Calculations on a surface Ti atom (bonded to 2 H and 8 Si, and to C of the adsorbate; level with the adsorbate-free surface's top heavy atom) beside intact adsorbed Pt(MeCp)Me3 on bare, unpassivated (001) surface of the C54 polymorph of TiSi2 (0.64 nm⁻² coverage) with RPBE ΔSCF on r²SCAN+rVV10 geometries (remark: its lab check passed, but had no case like this; the thin slab distorts; the surface is metastable, as it has a lower form; partly dissociated, with a bond stretched by over 18%; at best metastable, as a reacted form is lower) yield a Ti 2p3/2 binding energy shift relative to the substrate peak of 0.62 eV.
Calculations on a surface Ti atom (bonded to 5 N, and to 2 C of the adsorbate; 0.3 Å above the adsorbate-free surface's top heavy atom) beside intact adsorbed tricarbonyl(2,3-dimethylbutadiene)ruthenium on clean (100) surface of TiN (0.86 nm⁻² coverage) with r²SCAN ΔSCF on r²SCAN+rVV10 geometries (remark: its lab check passed, but had no case like this) yield a Ti 2p3/2 binding energy shift relative to the substrate peak of 0.17 eV, a Ti 2p3/2 XPS shift due to initial-state effects, measured from the substrate's own peak of 0.21 eV and a Ti 2p3/2 XPS shift due to final-state effects, measured from the substrate's own peak of -0.04 eV.